Simulation summary

H3O⁺-mediated acidic hydrolysis of the Si-H bond of SiH2(SiH3)-H in water (model of silicon), 3 more waters included explicitly, 1 mol dm⁻³ etchant, proceeds directly with no adduct / LC-ωPBE-D3(BJ)/SMD//B3LYP-D4 (remark: this method missed its lab check; probably too high, as the hydronium must stay beside the bond) / Gibbs free energy of activation ΔG‡ at 25 °C for the greatest climb from the reactants or any previously reached minimum 135.1 kJ/mol / per-bond log10 TST rate (rate in s⁻¹) for 1 M etchant at T = 25 °C -10.9
α-Al2O3 in R-3c, C on O's site next to a vacancy of O, net spin 1 μB at charge -1 and 0 μB at charge -2, in a metastable form at charge -1 / r²SCAN (remark: from an extrapolated curve; such barriers missed their lab check, and real ones can be far lower) / ΔEb for hole capture, q = -2 (classical, from potential energy curves along the configuration coordinate) 2.17 eV
alpha-quartz SiO2 in P3_221, oxygen divacancy (V_O–V_O), total magnetic moment 1 μB for q = +1 and 0 μB for q = 0, metastable configuration at q = 0 / DD-r2SCAN (remark: one charge is never the lowest (negative U); such values missed their lab check) / 0 K emission peak width (FWHM) for capture of a CBM electron by the +1 charge state 0.66 eV / emission linewidth at 0 K for hole capture by the 0 charge state 0.68 eV
HfZrO4 in Pc, yttrium-nitrogen pair (Y_Hf–N_O), polar orthorhombic phase, Hf and Zr in alternate (001) planes, charge +3, spin 1/2, on the O site with 2 Hf and 1 Zr at a mean 2.11 Å, about C1 symmetry, nucleus: O with 1 N at 1.33 Å, 2 Zr at 2.24 to 2.27 Å and 1 Hf at 2.70 Å, 1.33 Å from the atom with the most spin / r2SCAN on HSE06 geometries / ¹⁷O NQCC -11.5 MHz / net spin within the atom's Voronoi cell 0.206 electrons
adsorbate-free Pt(111) surface, ordered monolayer of the phosphonic acid C6H7O3P (R-PO(OH)2 → RPO3H* + ½ H2, R = phenyl), 4.28 molecules per square nanometre, with 2 in the computational cell / rev-vdW-DF2 / ⟨N_bonds⟩ (molecule–surface) 2 per molecule / mean bond length between adsorbate O and surface Pt 2.17 angstrom
O vacancy with added N near the interface of nitrided SiO2 on the polar faces of 4H-SiC, 0.9 Å into nitrided a-SiO2 from interface 1 (Si-face 4H-SiC(0001)/SiO2) / r²SCAN (remark: one site in one model; one charge is only metastable; its rebonding leaves an atom further out short of a bond; the same calculation in HSE06 missed its lab check) / +1/0 trap level above the valence band edge of 4H-SiC -0.49 eV
crystalline InGaZnO4 (R3m) containing 7.7×10²⁰ cm⁻³ of substitutional Tl on 6.25% of the Ga positions, Ga and Zn on separate crystal planes, periodically arranged neutral dopants, cell fixed to the undoped r2SCAN one, spin-orbit interaction omitted / LAK on r2SCAN geometries (remark: the same calculation in HSE06 missed its lab check) / calculated Δ(EC − EV) on doping for the host-like band edges -0.128 eV
decomposition of surface-bound Ir(CH2CHCH2)3 to surface-bound Ir(CH2CHCH2)2(CH2CCH2) and H on Ir(211) with 2.2 coadsorbed CH2CHCH2 per nm², supercell area of 1.82 nm² / harmonic transition-state theory on rev-vdW-DF2 (remark: this method missed its lab check on clean surfaces' barriers; may be too fast, as any rise to the separated fragments isn't counted) / lg(k_fwd/s⁻¹) at 200 °C 5.6 / lg(k_fwd/s⁻¹) at 300 °C 6.9 / lg(k_fwd/s⁻¹) at 400 °C 7.8 / log₁₀ of the reaction probability per gas-surface collision at 300 °C, without blocking by the layer 0.0
monoclinic HfO2, tungsten-sulfur pair (W_Hf–S_O), charge 0, spin 1, on the O site with 3 Hf at a mean 2.08 Å, about C1 symmetry, nucleus: Hf with 6 O at 2.03 to 2.25 Å and 1 S at 2.53 Å, 3.49 Å from the atom with the most spin / HSE / net spin within the atom's Voronoi cell 0.011 electrons / integrated s spin density inside the atomic PAW sphere 0.001 electrons / spin-up minus spin-down p occupation in the atom's PAW sphere 0.001 electrons / Nd↑ − Nd↓ in the atom's PAW sphere 0.006 electrons
beta-Ga2O3, oxygen-silicon pair (O_i–Si_Ga), charge -1, at a 4-fold site of Ga, C1 symmetry, local vibrational mode: the 3rd highest of 3 / r²SCAN (remark: the structure may be metastable in r2SCAN; may lie within the host's longitudinal optical band) / squared amplitude of the normalised mass-weighted eigenvector on one O atom at a distance of 1.71 Å from the defect Si 0.61 / mode kinetic energy fraction on O at 2.34 Å from the defect's O 0.10 / kinetic energy distribution (KED) fraction for the O atom in the defect 0.09 / kinetic energy distribution (KED) fraction for the Si atom in the defect 0.09
tetragonal BaTiO3 in P4mm, Pd on Ti's site / HSE (remark: the perfect host is probably unstable at 0 K; a charge may not be stable) / ZPL energy for hole capture by the -2 charge state 1.71 eV / relaxation energy E_rel (hole capture, initial charge -2) 1.05 eV / mean energy of the phonons coupled to hole capture by a centre of charge -2 76 meV / lower limit of the Huang-Rhys parameter for hole capture at q = -2 13.8 / ΔEb (classical, nonradiative hole capture, q = -2) 0.10 eV
Ga7AlAs8 in F-43m, Pb on Al's site, an ordered alloy, with the pure elements as reservoirs / rev-vdW-DF2 with HSE06 band edges (remark: not checked against measurements) / formation energy with the Fermi level at midgap 2.10 eV / equilibrium charge state for a mid-gap Fermi level 1 e